Computed values

[r²SCAN+SOC] bcc molybdenum: density of states within about 0.4 eV of the Fermi level = 0.631 states/eV per atom
[optB86b-vdW] Hf2CN (R3m), neutral N-on-C antisite, 28-atom cell, from the pure elements (remark: doubtful: it includes the strain energy of another functional's geometry): formation energy = -2.55 eV
[PET-MAD-S 1.6 (machine-learned potential)] Cd₄SnGe₃As₈ (C2): shear modulus (Hill average) = 27.49 GPa, Young's modulus (Hill average) = 71.40 GPa, highest zone-centre vibration of the computed cell = 256.7 cm⁻¹, energy of mixing from CdSnAs2 and CdGeAs2 in the I-42d structure = 5.569 meV/atom, Poisson's ratio (Hill average) = 0.298, longitudinal speed of sound in a polycrystal = 4.163 km/s
[mBEEF] MgHf₂S₄ (C2/m), (0 0 1) face, 5.5 Å slab (remark: doubtful: it includes the strain energy of another functional's geometry): surface energy = 1.53 J/m2